| compound | symmetry | theory | B 2p PDOS per atom integrated over occupied states | barycentre of the filled part of the B 2p band referenced to the valence band edge Ev [eV] | O 2p PDOS per atom integrated over occupied states | barycentre of the filled part of the O 2p band referenced to the valence band edge Ev [eV] |
|---|---|---|---|---|---|---|
| CaBeB₂O₅ | P2₁/c | DFT-r2SCAN | 1.1 | -4.72 | 5.0 | -2.65 |